DFT results

- ring-opening step cyclo[C(C)CCHCHCH]* -> CCHCHCHCC* on the Rh(211) surface: rev-vdW-DF2 d_TS(C–C) of the breaking bond 2.00 Å, rigid-slab imaginary frequency at the first-order saddle point, given as a positive number 438 1/cm, net Bader charge of the adsorbate at the transition state -0.76 e, zero-point energy contribution to the forward activation barrier -0.07 eV